Simulation summary

Task: estimate the HSE06 result for NbK₂O₃F in I4mm.
Answer: calculated bandgap energy 3.06 eV